Computed values

| formula | space group | experimental value | theory | remark | result |
|---|---|---|---|---|---|
| lithium manganese aluminum arsenide LiMnAlAs2 | P-4m2 | - | r2SCAN linear response, mean field | - | mean-field Néel temperature T_N from linear-response theory 802 K |
| lead bismuth selenide PbBi2Se4 | R-3m | - | r2SCAN+rVV10 | - | calculated energy gap of a single layer in vacuum 1.19 eV |
| K2NaSbS3 | Cmc21 | - | r²SCAN | - | formation enthalpy -1.1 eV atom⁻¹ |
| karrooite (MgTi2O5) | Cmcm | band gap = 3.6 eV (298 K) | HSE06 | - | calculated direct band gap 4.53 eV |
| ordered Zr0.5Ti0.5Al | P4/mmm | - | r²SCAN | - | maximum local moment m_max 0.83 Bohr magnetons; net magnetization 0.00 T; modulus of the electron spin polarization P(EF) 0.0 %; min(E_non-FM) − EFM -45 meV per magnetic atom |
| KGdGeTe4 | P21 | - | r²SCAN | the magnetic order is undecided | total magnetic moment per atom 0.0 Bohr magnetons per atom |
| Hg2CdTe3 | R3m | - | r2SCAN+rVV10 | - | atomic volume 35 Å³ per atom |
| Gd6Te2S7 | P-31m | - | r2SCAN+D3 | - | total magnetic moment per atom 0.0 Bohr magnetons per atom |
| intermetallic ErPdSn | Pnma | - | PBE | - | compression modulus 96 GPa |
| sodium rhodium hydride Na3RhH4 | Cmcm | - | r²SCAN | - | crystallographic density Dx 2.75 g/cm³; energy relative to competing phases 7 meV/atom; cohesive energy Ec 2.59 eV atom⁻¹ |
| CrPO4 | Imma | - | r2SCAN+U+rVV10 | - | crystallographic density Dx 3.46 g/cm³; energy relative to competing phases 11 meV/atom |
| thallium titanium chloride Tl2TiCl5 | Cmmm | - | r²SCAN | - | crystallographic density Dx 4.40 g/cm³; energy relative to competing phases 71 meV/atom; cohesive energy Ec 3.39 eV atom⁻¹; D(EF) 0.16 per eV per atom |
| BaLu2F8 | C2 | - | PBE0 | - | calculated energy band gap 9.6 eV |
| intermetallic MoMnOsGa | I-4m2 | - | r²SCAN | - | formation enthalpy 0.0 eV atom⁻¹ |
| beryllium phosphide Be3P2 | I-42d | Be3P2 (bixbyite, Ia-3): density = 2.26 g/cm³ | r²SCAN | - | crystallographic density Dx 2.25 g/cm³; energy relative to competing phases -93 meV/atom; cohesive energy Ec 3.97 eV atom⁻¹ |
| NbSiBr7Cl | C2/m | - | r2SCAN+rVV10 | - | formation enthalpy -1.0 eV atom⁻¹ |